Simulation summary

initially adsorbate-free Mo(110) slab with N added at an areal density of 10.7 nm⁻², recoil ejection of N from the surface, 10.2 eV primary knock-on atom N, 0.33 Å deeper than the outermost atom, 3 N–Mo bonds to the slab, directed along the normal toward vacuum, 0.84 nm² cell, 0 K, one simulation by r2SCAN molecular dynamics → local moment μ_N (within atomic spheres, t = 47.65 fs) 1.71 Bohr magnetons, local moment μ_N (within atomic spheres, t = 61.56 fs) 1.84 Bohr magnetons